- Ni2PdHfGe2 [P4mm, no. 99], biaxially strained by +2% in the (001) plane: PBEsol (remark: doubtful: two programs disagree under PBEsol) (ρλ)_c 15.06 10⁻¹⁶ Ω m²
- CrV3Zr4Ge4 [C2/m, no. 12], at a pressure of 10 GPa: r²SCAN+rVV10 DOS near EF (about ±0.4 eV) 0.434 states/eV per atom
- PbNiRuCd [F-43m, no. 216]: HSE06 DOS near EF (about ±0.2 eV) 0.415 states/eV per atom, average Fermi velocity 5.537 10⁵ m/s, GH 32.30 GPa, Young's modulus (Voigt–Reuss–Hill average) 90.15 GPa, elastic modulus C11 158.0 GPa, elastic modulus C12 136.2 GPa
- Pd7Y [Fm-3m, no. 225]: HSE12 (remark: without LO-TO splitting) highest phonon wavenumber at q = 0 (without LO–TO splitting) 200 cm-1